{"compound": "bond scission of adsorbed CH2CH(CH2)O that gives CH2CHCH2* and O* on iridium (100)", "method": "RPBE//rev-vdW-DF2", "remark": "not checked against measurements", "reaction energy at infinite separation of the adsorbed species [eV]": -0.32}
{"compound": "splitting of surface-bound SiICH3 into surface-bound SiCH3 and one iodine adatom on the molybdenum/silicon-terminated (110) face of tetragonal MoSi2", "method": "rev-vdW-DF2", "remark": "not checked against measurements", "reaction energy at infinite separation of the adsorbed species [eV]": -0.46}
{"compound": "adsorbate-free InN(10-10)", "system": "reaction Si2H6(g) → SiH3* + SiH3* (dissociative adsorption; SiH3 goes to the N atom and SiH3 to the In atom) at two bonded surface atoms (bare In and bare N), 1.61 nm² surface cell", "method": "RPBE//r2SCAN+rVV10", "remark": "not checked against measurements", "E(product) − E(separated reactants) [eV]": -2.00}
{"compound": "otherwise uncovered (10-10) surface of AlN", "system": "reaction H* + H* → H2(g) (recombinative desorption) at two top atoms that face each other across a trough (Al-H and N-H), 1.23 nm² surface cell", "method": "rev-vdW-DF2//r2SCAN+rVV10", "remark": "not checked against measurements", "energy change of reaction, final state = separated products [eV]": 1.26, "reaction energy to the adsorbed products, before desorption [eV]": 1.04, "E_des of the gaseous product [eV]": 0.21}
{"compound": "fivefold site on the (100) surface of ScF3", "system": "ligand transfer F* + AlCl(CH3)2 → Cl* + AlF(CH3)2, which hands Cl to a top Sc atom (originally bonded to 5 F; already with 2 Cl in place of as many F), 1.62 nm² surface cell", "method": "RPBE//r2SCAN+rVV10", "remark": "not checked against measurements; other bonds change too", "net reaction energy including product desorption, relative to the separated reactants [eV]": -0.09, "final-state energy before desorption, relative to the separated reactants [eV]": 0.01, "desorption energy (E_des) of the gas-phase product [eV]": -0.10}
{"compound": "reaction AlH2(N(CH3)3)* → AlH(N(CH3)3)* + H* on Al-terminated D023-ZrAl3(110)", "method": "rev-vdW-DF2", "remark": "this method puts whole depositions too far uphill", "reaction energy at infinite separation of the adsorbed species [eV]": 0.16}
{"compound": "reaction SiCl3N(C(CH3)(NCH3))(CH3)* → SiCl2N(C(CH3)(NCH3))(CH3)* + Cl* on Ni/Si-terminated NiSi(010) (axes b < a < c)", "method": "r2SCAN+rVV10//rev-vdW-DF2", "remark": "not checked against measurements; a lower, chelated state may have been missed", "reaction energy at infinite separation of the adsorbed species [eV]": -1.33}
{"compound": "Ni(C2H5)Cl* + H* -> NiCl* + C2H6* step on the Al-terminated Ni2Al3(10-11) slab", "method": "r2SCAN+rVV10//rev-vdW-DF2", "remark": "this method puts whole depositions too far uphill", "reaction energy at infinite separation of the adsorbed species [eV]": 0.21}
{"compound": "β-Si3N4(10-10) (NH2: 4.5 nm⁻², NH: 4.5 nm⁻²)", "system": "etch step (*N)2SiF2 + HF(g) + HF(g) → (*N)SiF3 + *NH + HF(g) (HF breaking the Si-N back bond, with a second HF as the proton's relay; once the site has reacted with 1 HF), 1.32 nm² surface cell", "method": "r2SCAN+rVV10", "remark": "not checked against measurements; other bonds change too", "reaction energy from separated reactants to separated products at the most favorable site found [eV]": -1.26}
{"compound": "elementary step SiHCl3* → SiHCl2* + Cl* on RuSi(110) (CsCl structure, Ru/Si termination) precovered with 7.2 Cl nm⁻²", "system": "surface cell area 0.97 nm²", "method": "optB88-vdW//rev-vdW-DF2", "remark": "not checked against measurements; the layer rearranges into a higher form than its reference, and a lower one may exist; an adsorbed state may be short-lived", "reaction energy at infinite separation of the adsorbed species [eV]": 0.44}
{"compound": "the reaction SiIN(CH3)2* → N(CH3)2* + SiI* on Si-terminated Mo5Si3(110)", "method": "rev-vdW-DF2", "remark": "not checked against measurements", "reaction energy at infinite separation of the adsorbed species [eV]": -0.37}
{"compound": "reaction AlH(CH3)2* → Al(CH3)2* + H* on Al/Sc-terminated Al3Sc(111) precovered with 2.5 (MeCp) per nm²", "system": "surface cell area 2.03 nm²", "method": "r2SCAN+rVV10//rev-vdW-DF2", "remark": "this method puts whole depositions too far uphill; the surface itself rearranges; the layer rearranges into a higher form than its reference, and a lower one may exist; may include a further rebuilding of the surface", "reaction energy at infinite separation of the adsorbed species [eV]": -0.21}
{"compound": "amorphous HfSiO4 network", "system": "reaction Si-O + CH3OH → Si-OCH3 + H-O of one molecule with one Si-O bond, one scissile bond of 1.6 Å selected for a low-lying transition state, with 4 O around the target Si and 2 Si around the leaving O, whose other bond is at 130° to it", "method": "r2SCAN+rVV10", "remark": "this method missed its lab check on reaction energies; a learned potential made the glass; the search is unsure in glasses with a metal; the molecule splits at another bond first; the attacked bond doesn't fully break", "Δ_rE relative to the infinitely separated molecule and glass, negative if exoergic [eV]": -0.82}
{"compound": "reaction SiH2Cl2* → SiH2Cl* + Cl* on Si-terminated MnP-type RhSi(011) (axes b < a < c) precovered with 4.4 PF3 per nm²", "system": "surface cell area 1.58 nm²", "method": "r2SCAN+rVV10//rev-vdW-DF2", "remark": "not checked against measurements", "reaction energy at infinite separation of the adsorbed species [eV]": -0.68}
{"compound": "F-doped silicon oxide (SiOF) with 7 at.% F (amorphous Si36F8O68 model)", "system": "reaction Si-O + HBr → Si-Br + H-O of one molecule with one Si-O bond, minimum over the sampled bonds of this type", "method": "PBE0-D3(BJ) on r2SCAN+rVV10 geometries", "remark": "the same calculation in r2SCAN+rVV10 missed its lab check on reaction energies; the glass is a bond-switching model", "Δ_rE relative to the infinitely separated molecule and glass, negative if exoergic [eV]": -0.22}
{"compound": "reaction Al(CH3)(Cp)* → Al(CH3)* + (Cp)* on Al-terminated NiAl(100)", "method": "r2SCAN+rVV10//rev-vdW-DF2", "remark": "this method puts whole depositions too far uphill; an adsorbate's ring lies on the surface, and has nearly left its metal", "reaction energy at infinite separation of the adsorbed species [eV]": -1.31}